- the aqueous cleavage of the Zn-O bond of Zn(OH)(H2O)2-OZn(OH)(H2O)2 (a cluster model of an oxide of In, Ga, Zn or Sn, such as IGZO or ITO) by acid hydrolysis with H3O⁺, 3 further explicit waters, etchant at 1 mol/L, hydrolysis: ωB97M-V/SMD//B3LYP-D4 (remark: this method missed its lab check; the metal has fewer neighbors than in many solids, so may react far more easily than its film; the metal may hold too few waters; ωB97M-V's barriers on metals are below measured ones; forms with a further bridge, which can be much lower, were left out) Gibbs energy barrier at 25 °C (largest rise from the reactants or any minimum reached first) 35.5 kJ/mol, log10 of the Eyring rate per bond in s⁻¹ (25 °C, 1 mol/L of etchant) 6.6
- amorphous InGaO_x (In/Ga = 1/1), Ga atom (bonded to 4 O; 3.56 Å from the defect) at an O vacancy with one H 3.2 Å away (charge -1; as H on metal; the missing O was bonded to 3 In and 1 Ga; the metals nearest to the vacant site are Ga at 1.7 Å, In at 1.8 Å, In at 2.5 Å, Ga at 3.6 Å and Ga at 3.7 Å): LAK on r²SCAN geometries (remark: such values missed their lab check; a learned potential made the glass; metals trap two of the electrons, and in HSE06 such forms are almost never as stable as charge +1) quadrupole coupling C_Q of ⁷¹Ga 10.5 MHz
- N2O on O-precovered Mo(110) (10.7 O/nm²), periodic surface cell of 1.12 square nanometres: rev-vdW-DF2 (remark: this method missed its lab check on clean surfaces; the layer rearranges into a higher form than its reference, and a lower one may exist; an adsorbed state may be short-lived; it may split as it lands; the layer has a lower arrangement that the search missed) adsorption energy (negative if bound) -1.71 eV
- am-Ga2O3, O atom (bonded to 3 Ga at 1.84 to 1.93 Å), defect-free, melt-quenched sample 5: r²SCAN (remark: such values missed their lab check; a learned potential made the glass) quadrupole coupling C_Q of ¹⁷O 6.21 MHz, field-gradient asymmetry η 0.33
- α-cristobalite SiO2(101) with 4.9 single silanols per nm², reaction O-SiH2(NEt2)* + H2O2 → O-SiH2(OOH)* + HNEt2 (co-reactant's ligand exchange; following O-H* + SiH2(NEt2)2 → O-SiH2(NEt2)* + HNEt2; the grafted Si is bonded to one O of the surface), 1.63 nm² cell: HSE06-D3(BJ)//r²SCAN+rVV10 (remark: r2SCAN+rVV10 missed its lab check on barriers; other bonds change too) activation barrier (largest rise from a minimum to a saddle) 0.52 eV, transition-state energy (relative to the separated reactants) -0.11 eV, reverse barrier (largest rise from a minimum to a saddle) 0.91 eV, overall barrier (largest rise from any state to a later one, desorption included) 0.80 eV
- β-Si3N4 (0001) with surface densities of 6.0 nm⁻² for NH2 and 6.0 nm⁻² for NH, C atom (in C6H18N3Zr; bonded to 3 H and N; one of 2 alike) of the adsorbed product of the step N-Zr(NEtMe)3* + NH3 → N-Zr(NH2)(NEtMe)2* + HNEtMe (earlier: Zr(NEtMe)4 binds at N-H and loses NEtMe as HNEtMe), adsorption density 0.67 nm⁻²: r²SCAN ΔSCF on r²SCAN+rVV10 geometries (remark: not checked against measurements; the product may have lower forms) core-level C 1s binding-energy shift (relative to C bonded to 3 H and N in gaseous Zr(NEtMe)4, a mean over 4 such atoms) -1.53 eV, initial-state part of the C 1s shift (relative to C bonded to 3 H and N in gaseous Zr(NEtMe)4, a mean over 4 such atoms) -0.92 eV, final-state (screening) part of the C 1s shift (relative to C bonded to 3 H and N in gaseous Zr(NEtMe)4, a mean over 4 such atoms) -0.61 eV
- alpha-Al2O3, Y_Al-La_Al pair, charge +1, spin 1/2, about C1 symmetry, nucleus: O with 3 Al at 1.87 to 1.97 Å, 1 O at 2.12 Å and 1 Y at 2.51 Å, with the most spin: r²SCAN on HSE06 geometries (remark: in a test radical the isotropic part was over 25% off the all-electron value) isotropic ¹⁷O hyperfine coupling a -76.4 MHz, axial ¹⁷O hyperfine coupling b (A∥ = a + 2b) -68.9 MHz
- adsorbate-free TiN(100), ordered monolayer of the alcohol C8H18O (R-OH → RO* + ½ H2, R = octyl), 4.48 molecules/nm², 2 per cell: BEEF-vdW on rev-vdW-DF2 geometries (remark: not checked against measurements) reaction energy per molecule (from the uncoated surface and the gas, negative if favourable) -1.57 eV, work function of the uncoated surface 3.14 eV
- cleavage of ZrHF3* into ZrF3* + H* on a D0₂₃ ZrAl3(110) slab terminated by Al: rev-vdW-DF2 (remark: this method missed its lab check) activation barrier from the adsorbed reactant 0.74 eV
- atomic Cl adsorbed on Co/Si-terminated CoSi(100) precovered with 13.7 Si per nm², 1.17 nm² cell: RPBE//rev-vdW-DF2 (remark: the same calculation in rev-vdW-DF2 missed its lab check on clean surfaces) adsorption energy (negative if bound) -3.45 eV, change in adsorption energy from the clean surface (positive if weaker) -0.44 eV
- S substituting for Al at the coincidence interface of Al-terminated θ-CuAl2(001) with TiN(001), one solute atom per 0.72 nm², matched at 1:4 surface cells, rotated by 0°, TiN strained by 0.3% and 0.3%: r²SCAN (remark: not checked against measurements; an idealized interface, with no sites tried inside the TiN) free-surface segregation energy from a substitutional site in bulk CuAl2 (negative if bound) (solute on the TiN fracture surface) -0.65 eV
- cubic Y2O3 [Ia-3], Al on Y's site next to Al on Y's site, charge -1, spin 1/2, on the Y site with 6 O at a mean 2.28 Å and the Y site with 6 O at a mean 2.28 Å, about C1 symmetry, nucleus: Al with 4 O at 1.82 to 1.86 Å, part of the defect, 3.26 Å from the atom with the most spin: DD-PBE0 on HSE06 geometries (remark: the isotropic part lacks core polarization) isotropic ²⁷Al hyperfine coupling a 27.6 MHz, axial ²⁷Al hyperfine coupling b (A∥ = a + 2b) 0.65 MHz
- cubic NbC [Fm-3m], chlorine trapped by the niobium vacancy, Cl coordinated by 5 Nb and 9 C, host C displaced from the lattice sites: r²SCAN+rVV10 on rescaled r²SCAN geometries (remark: not checked against measurements; the small cell strains the interstitial, raising its energy) binding energy of interstitial Cl to the vacancy (positive if they attract, without zero-point energy) 5.19 eV, binding energy of interstitial Cl to the vacancy (positive if they attract, with zero-point energy from r2SCAN) 5.20 eV
- amorphous InGaO_x (In/Ga = 1/5), Ga atom (bonded to 5 O; 3.29 Å from the defect) at an O vacancy holding two H (charge 0; as two H on metals; the missing O was bonded to 3 Ga; nearest metals Ga at 1.9 Å, Ga at 1.9 Å, Ga at 2.1 Å, Ga at 3.1 Å and Ga at 3.6 Å): LAK on r²SCAN geometries (remark: such values missed their lab check; a learned potential made the glass) quadrupole coupling C_Q of ⁷¹Ga 12.0 MHz
- Ru(CO)2(a) → Ru(CO)(a) + CO(a) on the ruthenium (0001) surface: harmonic transition-state theory on optB88-vdW//rev-vdW-DF2 (remark: the same calculation in rev-vdW-DF2 missed its lab check on barriers; a ligand is bound by another atom than usual) log10 of the forward rate constant in s⁻¹ (200 °C) 9.9, log10 of the forward rate constant in s⁻¹ (300 °C) 10.6, log10 of the forward rate constant in s⁻¹ (400 °C) 11.1
- hydroxylated monoclinic HfO2(-111), with 2.3 terminal OH, 2.3 bridging OH and 2.3 H2O per nm², N atom (in C6H18N3Sn; bonded to 2 C and Sn; accepting an H bond from O) of the adsorbed product of the step O-H* + Sn(NMe2)4 → O-Sn(NMe2)3* + HNMe2, coverage 0.76 per nm²: HSE06 ΔSCF on r²SCAN+rVV10 geometries (remark: not checked against measurements; the product may have lower forms) core-level N 1s binding-energy shift (relative to N bonded to 2 C and Sn in gaseous Sn(NMe2)4) -0.81 eV